Simulation summary

| compound | space group | method | result | lab value |
|---|---|---|---|---|
| InLuO3 | R-3, rhombohedral | HSE06 | E_f -2.61 eV per atom | - |
| lithium metahafnate (Li2HfO3) | C2/c, monoclinic | r2SCAN | E_f -3.01 eV per atom | formation enthalpy = -1774 kJ/mol, or -3.0644 eV/atom (monoclinic, 298 K) |
| CuNbN2 | R-3m | r2SCAN | E_f -0.58 eV per atom | - |
| Tl2PdI4Cl2 | Pc | r²SCAN+rVV10 | V/N 32.6 Å³/atom | - |